First-principles data

Calculations on Ag12 Al1 Sn3 [P4/mmm] with r2SCAN yield an abs. cross section per particle volume (small sphere in water, 400–700 nm) of 21 μm²/μm³ and an abs. cross section per particle volume (small sphere in water, 700–1350 nm) of 1.8 μm²/μm³. Calculations on YTiIrO6 [C2/c] with r2SCAN yield a spacing between the uppermost valence band and the next one of like spin of 0.25 eV. With r2SCAN+U+rVV10, we obtain for Br4 Mn1 Na1 [C2/c] a largest sphere-integrated spin magnetisation of 4.00 μ_B and an energy of the lowest competing magnetic order relative to the lowest altermagnetic order of -8.7 meV per magnetic atom. Calculations on Ir2 O9 Sr3 [R-3c] with r2SCAN yield a nearest-neighbour Ir–O distance of 1.85 Å and a nearest-neighbour Sr–O distance of 2.75 Å. Calculations on Hf6In2N [P-3m1] with r2SCAN yield a bulk modulus B0 of 128 GPa. Calculations on Br2 Cr1 O2 Sc1 [Pmm2] with r2SCAN+U+rVV10 yield a hole effective mass parallel to the layers of 0.87 m_0, a DOS effective mass m*_DOS (holes) of 2.2 m_0, a Nv at room temperature of 8.2e+19 cm^-3, a spacing between the uppermost valence band and the next one of like spin of 0.42 eV and an energy distance to the opposite-spin VBM of 0.49 eV. With r2SCAN+U+rVV10, we obtain for Cl3 Fe1 Na1 [P21/m] an antiferromagnetic-to-paramagnetic transition temperature of 11 K, a T_MFA of 27 K, a Curie–Weiss temperature of 23 K, an energy span of the magnon dispersion of 5.6 meV, a speed of the fastest magnons of 0.43 km/s and a spin-wave velocity along the slowest direction of 0.07 km/s. Calculations on Al4 Ba2 Ga1 Zn3 [P-4m2] with r2SCAN yield a ΔHf of -0.30 eV per atom. With r2SCAN+rVV10, we obtain for Cs2Pm2ZrSe6 [C2/m] an electron effective mass along the b axis of 0.38 m_0, an effective mass of conduction electrons along a direction inclined 19° to the reciprocal lattice vector a* of 0.86 m_0 and an electron effective mass me* at 19° from c of 1.9 m_0. With r2SCAN+U, we obtain for B2 Eu2 Mn1 O6 [C2/m] a convex hull distance ΔE_hull of 17 meV/atom and a density ρ of 6.12 g cm⁻³. Calculations on B2 Co5 Ta3 [P4/mbm] with r2SCAN yield an atomic volume of 11.5 Å³/atom. With r2SCAN+U, we obtain for Cs1 Cu1 F6 La1 [Imma] a convex hull distance ΔE_hull of 72 meV/atom and a density ρ of 4.72 g cm⁻³.